amorphous phase of InGaZnO₄ (270 K/ps quench), Zn atom (bonded to 5 O; to 4 O without the defect; 3.47 Å from the defect) at an O vacancy holding one H (charge +1; as H on metal; the missing O was bonded to 1 In and 2 Ga; nearest metals Ga at 1.8 Å, Ga at 2.0 Å, In at 2.5 Å, In at 3.2 Å and Zn at 3.2 Å) | HSE06 on r²SCAN geometries (remark: such values missed their lab check; a learned potential made the glass; includes a lasting rearrangement of the glass) | C_Q(⁶⁷Zn): -18.5 MHz